* silver indium gallium telluride Ag2InGaTe4 (space group I-4): G0W0 from r2SCAN, before the exciton calculated G0W0 band gap without excitonic effects 1.12 eV
* mercury molybdenum oxide Hg2Mo2O7 (space group P2/c): G0W0 from r2SCAN, before the exciton calculated G0W0 band gap without excitonic effects 3.77 eV
* TlGe3SbTe5 (space group R3m): G0W0 from r2SCAN, before the exciton calculated G0W0 band gap without excitonic effects 0.67 eV
* Mg2Ge3O8 (space group C2/m): G0W0 from r2SCAN, before the exciton calculated G0W0 band gap without excitonic effects 6.33 eV
* Y2SiO4(CO3) (space group P-1): G0W0 from r2SCAN, before the exciton calculated G0W0 band gap without excitonic effects 8.14 eV
* InPS4 (space group I-4): G0W0 from r2SCAN, before the exciton calculated G0W0 band gap without excitonic effects 3.89 eV
* Nd2NCl2F (space group Ibam): G0W0 from r2SCAN, before the exciton (remark: 4f levels left out) calculated G0W0 band gap without excitonic effects 4.30 eV
* HfSiO4 (space group I41/amd): G0W0 from r2SCAN, before the exciton calculated G0W0 band gap without excitonic effects 8.22 eV
* CaGeO3 perovskite (space group Pnma): G0W0 from r2SCAN, before the exciton calculated G0W0 band gap without excitonic effects 4.54 eV
* double perovskite Ba2ScNbO6 (space group Fm-3m): G0W0 from r2SCAN, before the exciton calculated G0W0 band gap without excitonic effects 4.64 eV
* Sc2Te5O13 (space group P-1): G0W0 from r2SCAN, before the exciton calculated G0W0 band gap without excitonic effects 4.67 eV
* rubidium tin oxide Rb2Sn3O7 (space group Pnma): G0W0 from r2SCAN, before the exciton calculated G0W0 band gap without excitonic effects 4.05 eV
* rubidium hafnium fluoride RbHfF5 (space group Cmce): G0W0 from r2SCAN, before the exciton calculated G0W0 band gap without excitonic effects 11.46 eV
* CsSc(SeO3)2 (space group P6_3): G0W0 from r2SCAN, before the exciton calculated G0W0 band gap without excitonic effects 7.15 eV
* fergusonite LuTaO4 (space group C2/c): G0W0 from r2SCAN, before the exciton calculated G0W0 band gap without excitonic effects 6.35 eV
* ThTa2O7 (space group C2/m): G0W0 from r2SCAN, before the exciton calculated G0W0 band gap without excitonic effects 4.59 eV
* Sr2MgTeO6 (space group C2/m): G0W0 from r2SCAN, before the exciton calculated G0W0 band gap without excitonic effects 5.60 eV
* spinel ZnGa2O4 (space group Fd-3m): G0W0 from r2SCAN, before the exciton calculated G0W0 band gap without excitonic effects 5.06 eV
* cesium lithium titanium oxide Cs2Li2TiO4 (space group P-1): G0W0 from r2SCAN, before the exciton calculated G0W0 band gap without excitonic effects 6.51 eV
* Ba3SiO5 (space group I4/mcm): G0W0 from r2SCAN, before the exciton calculated G0W0 band gap without excitonic effects 5.76 eV
* Hf3GeO8 (space group I-42m): G0W0 from r2SCAN, before the exciton calculated G0W0 band gap without excitonic effects 6.92 eV
* MgGeAs2 (space group I-42d): G0W0 from r2SCAN, before the exciton calculated G0W0 band gap without excitonic effects 1.77 eV
* K2SnP2 (space group Ibam): G0W0 from r2SCAN, before the exciton calculated G0W0 band gap without excitonic effects 2.55 eV
* barium thulium oxide BaTm2O4 (space group Pnma): G0W0 from r2SCAN, before the exciton (remark: 4f levels left out) calculated G0W0 band gap without excitonic effects 5.53 eV